At the r²SCAN+SOC level, the (010) monoclinic SrSn2Te3 surface in C2/m (t_film = 13.7 Å) shows an ionization potential of 5.03 eV.
According to PBEsol+SOC, a slab cut parallel to the (0001) plane of Co2Se3 (thickness of about 10 Å, with substitution of the outermost Co by Cr) (remark: doubtful: the cells may differ in a second way, such as a distortion that only some of them made, so their differences needn't come from the stated change) has a work function of 5.16 eV.
At the DFT-r2SCAN level, Si on the Ga site (Si(Ga)) in monoclinic Au5Ga2Ge2 in C2/m (on 1 of 6 sublattice sites) shows a substitution energy of 0.69 eV.
According to DFT-PBEsol, the (110) cubic YScPd2 surface in Fm-3m (t_film = 9.5 Å) has a calculated band gap of 0.00 eV.
According to DFT-HSE06, F on the O site (F(O)) in rhombohedral Ba2SrRuO6 in R-3 (on 1 of 18 sublattice sites) (remark: not the ground state; doubtful: the cell isn't fully relaxed) has a density of states within about 0.4 eV of the Fermi level of 0.019 states/eV per atom, a net spin moment of the cell of 7 μB and a largest spin moment on one atom of 1.704 μB.
At the rev-vdW-DF2 level, orthorhombic Sn4Zn4Te5Se3 in Cmm2 shows a density of states within about 0.4 eV of the Fermi level of 0.131 states/eV per atom and an energy of mixing from SnZnSe2 and SnZnTe2 in the Pmn21 structure of 12.00 meV/atom.
At the DFT-PBEsol level, hexagonal La2O3 in P-3m1 (remark: doubtful) shows a hole mass (harmonic mean over directions) of 1.556 m_e.
According to DFT-HSE06, As on the P site (As(P)) in monoclinic Mo3P in C2 (on 1 of 8 sublattice sites) has a density of states within about 0.4 eV of the Fermi level of 0.560 states/eV per atom.
According to optB86b-vdW, Sn3Se4 in C2/m (remark: doubtful: it includes the strain energy of another functional's geometry) has an energy of formation of -0.38 eV per atom.
According to DFT-PBEsol, Gd on the Zr site (Gd(Zr)) in m-ZrO2 (on 1 of 8 sublattice sites) (remark: doubtful) has a net spin moment of the cell of 6.22 μB and a largest spin moment on one atom of 6.758 μB.
At the GAM level, cubic TaRu3 in Pm-3m shows a density of states within about 0.4 eV of the Fermi level of 1.202 states/eV per atom.
According to mBEEF, Mo substituting for Ge in rutile GeO2 in P42/mnm (1 in 8) (remark: doubtful: it includes the strain energy of another functional's geometry) has a substitution energy of 0.12 eV.
According to HSE12s, Ca2IrRhGa in C2 has a density of states within about 0.4 eV of the Fermi level of 0.330 states/eV per atom.
According to DFT-r2SCAN, a neutral Fe-on-Pt antisite defect (Fe(Pt)) (next to 2 Fe, 7 Pd and 3 Pt) in monoclinic Fe2Pt5Pd5 in C2/m (36-atom supercell) has a mean outward shift of the defect site's first shell of neighbours of -0.034 Å and a largest shift of a host atom of 0.155 Å.
According to HISS+SOC, a (010) film of MgHgS2 (about 9 Å thick (on the ordered crystal's own axes)) has a calculated smallest direct gap of 2.729 eV.
At the WC level, the (11-20) rhombohedral SrIn2P2 surface in R-3m (t_film = 4.1 Å) (remark: doubtful: it includes the strain energy of another functional's geometry) shows a surface energy of 0.67 J/m².
At the DFT-r2SCAN level, the (001) tetragonal Pd2Ni surface in I4/mmm (t_film = 21.8 Å) (remark: doubtful: it includes the strain energy of another functional's geometry) shows a surface energy of 1.60 J/m².
According to DFT-PBEsol, monoclinic Ga4AlP4Sb in Cm has a shear modulus (Hill average) of 45.90 GPa, a Young's modulus (Hill average) of 114.7 GPa, a Poisson's ratio (Hill average) of 0.250, a Vickers hardness (empirical estimate) of 6.931 GPa and a longitudinal speed of sound in a polycrystal of 5.703 km/s.
According to DFT-r2SCAN, tetragonal In3AlAs4 in P-4m2 has a lattice constant a of 4.240 Å and a lattice constant c of 12.00 Å.
According to MACE-MPA-0 (machine-learned potential), a neutral Al-on-Ti antisite in ZrTi2Al5 in C2/m (32-atom cell, from the pure elements) has a defect formation energy of 0.30 eV.
At the DFT-HSE06 level, the (110) orthorhombic UAu2Al2 surface in Cmme (t_film = 4.3 Å) (remark: not the ground state) shows a net moment of 0.69 μB per atom.
At the HSE06+D3 level, an ultrathin sheet of orthorhombic TiS3 in Cmcm (3-layer slab) shows an ionization potential of 5.72 eV.
At the DFT (LDA) level, the (11-20) hexagonal IrCo surface in P-6m2 (t_film = 7.9 Å) shows a density of states within about 0.2 eV of the Fermi level of 1.872 states/eV per atom, a spin polarisation near the Fermi level of -26.69 % and a largest spin moment on one atom of 1.661 μB.
At the HSE12s level, the (110) surface of GaAsO4 in C2221 (5.0 Å film) (remark: doubtful: it includes the strain energy of another functional's geometry) shows a surface energy of 0.56 J/m².